DFT results

DFT-r2SCAN gives monoclinic HfZr₂O₆ (space group C2/c) a ρ of 7.51 g/cc, a decomposition energy (negative if stable) of 34 meV/atom and a cohesive energy (E_coh) of 7.59 eV/atom. r²SCAN+D4 predicts that monoclinic (H₃O)Cl₃·H₂O (space group P2₁/m) has a net magnetic moment μ of 0.0 μ_B/atom. DFT-PBE predicts that tetragonal BaB₅C (space group P4mm) has a cell volume per atom of 10 Å³/atom. r²SCAN+rVV10 gives trigonal Bi₄Te₃Se₃ (space group P3̄m1) a theoretical band gap of 0.6 eV. DFT-PBE gives orthorhombic KCuMn₃Se₄ (space group Cmme) a cell volume per atom of 26 Å³/atom. r²SCAN+rVV10 predicts that tetragonal RbAgAl₂S₄ (space group I4̄) has a theoretical band gap of 2.3 eV. DFT-HSE06 predicts that trigonal Tl₂SnF₆ (space group P3̄m1) has a theoretical smallest direct band-gap energy Eg,dir of 5.82 eV and a ρ of 6.56 g/cc. DFT-PBEsol gives orthorhombic SmAuAs₂ (space group Pnma) a ΔE(f → empty bands) in the Hubbard-I limit of 6.0 eV. r²SCAN, fully quasi-harmonic predicts that beta-Mg3As2 (space group P-3m1) has a mean linear thermal expansion coefficient at 300 K within the full quasi-harmonic approximation (r2SCAN) of 19.6 10⁻⁶/K. r²SCAN+rVV10 gives triclinic NaGdBr₄ (space group P1̄) a cell volume per atom of 29 Å³/atom. DFT-r2SCAN predicts that tetragonal TiPO₄ (titanium(III) phosphate) (space group I4₁/amd) has a maximum local moment m_max of 0.78 μB, a magnetic polarization J of 0.19 T and a lowest energy among non-FM spin configurations, referenced to FM of 0.0 meV per magnetic atom. r²SCAN+U predicts that rhombohedral MnV₃O₄ (space group R3̄m) has a formation enthalpy of -2.1 eV/atom.